Calculated properties

| Crystal | Space group | System | Theory | Density of states within about 0.4 eV of the Fermi level [states/eV per atom] |
|---|---|---|---|---|
| ZrAuGe$_2$ | P4/mmm, no. 123 | neutral Zr-site vacancy (V$_\text{Zr}$), supercell size: 32 atoms | r2SCAN meta-GGA | 0.463 |
| LaY$_2$Ir$_7$Cu$_2$ | C2/m, no. 12 | Lu substitutional on Y (Lu$_\text{Y}$), on 1 of 6 sublattice sites | optB88-vdW | 0.724 |